Computed values

Formula & Space group & System & Method & Remark & Result \\
\hline
Cd$_2$Cu$_9$Ca(100) surface & P4/mbm & 8.3 Å thick film & HISS & - & computed band gap 0.00 eV \\
Zn$_2$HgSSe$_2$ & Pm & Ga atom occupying a Zn lattice site (site 2 of 4), site fraction 1/8 & PBEsol+D3(BJ) & doubtful: it includes the strain energy of another functional's geometry & substitution energy 0.94 eV \\
Al$_2$BaTe$_4$ & P4/nbm & Cs atom occupying a Ba lattice site, site fraction 1/4 & r2SCAN-L & - & computed widest gap near the Fermi level 1.885 eV; computed gap between filled and empty levels 0.000 eV \\
SnPtSe & Pca2$_1$ & - & DFT (PBEsol) & - & volume 20.5 Å³/atom \\
Bi$_2$RhY & C2/m & Au atom occupying a Rh lattice site, site fraction 1/8 & DFT (r2SCAN) & doubtful: the cells may differ in a second way, such as a distortion that only some of them made, so their differences needn't come from the stated change & lattice constant a 6.526 Å; lattice constant b 6.737 Å; lattice constant c 9.718 Å; mean distance from the doped site to its 12 nearest neighbours 3.134 Å; change in volume per atom 2.206 % \\
Ag$_4$Au$_5$Ge(101) surface & P4/mmm & 8.6 Å thick film & PBEsol+D3(BJ) & - & density of states within about 0.2 eV of the Fermi level 0.325 states/eV per atom \\
Cu$_2$PdCo$_5$O$_2$ & I4/mmm & - & r2SCAN-L & - & density of states within about 0.4 eV of the Fermi level 1.039 states/eV per atom; spin polarisation near the Fermi level -64.06 %; largest spin moment on one atom 1.319 μB \\
Cs2CuMnI2Cl4 & Fmmm & - & PBEsol+DMFT & doubtful: differences from other cells or methods may come from unequal k-meshes, smearings or other settings & largest lasting moment of a d shell in the paramagnet 4.738 μB; largest instantaneous moment of a d shell 4.768 μB \\